compound & symmetry & case & theory & result \\
\hline
ordered Hf$_{0.8}$Zr$_{0.2}$Se$_{2}$ & No. 164 & -0.8% biaxial strain in the (0001) plane & r2SCAN+D3(BJ) & average volume per atom 24.9 Å3/atom \\
KInF$_{4}$ & No. 119 & - & DFT (LDA) & formation energy -2.63 eV per atom \\